Calculated properties

Within r2SCAN, the (101̄1) surface of rhombohedral Y₂Co₃Ni [R3̄m, #166] (a half-occupied layer of Co termination above Y) is found to have a direction-averaged surface stress (tensile positive) of 3.7 N/m.
The (112) surface of tetragonal Heusler Rh₂FeSn (Rh₂FeSn termination above Rh₂FeSn) was studied in r2SCAN, where its direction-averaged surface stress (tensile positive) equals 3.1 N/m.
The (101̄1) surface of trigonal Ba₃TeS₂ [P3̄m1, #164] (a half-occupied layer of Ba termination above S, Ba and Te) was studied in r²SCAN+rVV10, where its direction-averaged surface stress (tensile positive) equals 0.1 N/m.
Within r2SCAN, the (0001) surface of Ba3In2Al3 [P63/mmc] (ending in half a plane of Ba over In) is found to have a direction-averaged surface stress (tensile positive) of 0.3 N/m.
The (21-30) surface of wurtzite ZnS [P63mc] (ending in ZnS over ZnS) was studied in r2SCAN, where its direction-averaged surface stress (tensile positive) equals 0.1 N/m.
Within r2SCAN, the (110) surface of cubic BaAuGa [P2₁3, #198] (Ba termination above BaAuGa) is found to have a direction-averaged surface stress (tensile positive) of 0.4 N/m.
Within r2SCAN, the (001) surface of orthorhombic Rh₆GaAl₅ [Cmmm, #65] (a half-occupied layer of GaAl₂ termination above 3 Rh) is found to have a direction-averaged surface stress (tensile positive) of 2.4 N/m.
Within r2SCAN, the (100) surface of TmNi4In [F-43m] (ending in half a plane of Tm over 2 Ni) is found to have a direction-averaged surface stress (tensile positive) of 2.1 N/m.
The (101̄1) surface of rhombohedral Sc₂Co₃Ir [R3̄m, #166] (a half-occupied layer of Co termination above Sc) was studied in r2SCAN, where its direction-averaged surface stress (tensile positive) equals 3.3 N/m.
The (101̄1) surface of trigonal BaLaZn₂Ge₂ [P3̄m1, #164] (a half-occupied layer of La termination above Zn) was studied in r2SCAN, where its direction-averaged surface stress (tensile positive) equals 0.5 N/m.
Within r2SCAN, the (001) surface of YPdGa2Al4 [P4/mmm] (ending in half a plane of Y over Ga) is found to have a direction-averaged surface stress (tensile positive) of 0.6 N/m.
Within r2SCAN, the (100) surface of bowieite (rhodium(III) sulfide) (S termination above Rh) is found to have a direction-averaged surface stress (tensile positive) of 0.0 N/m.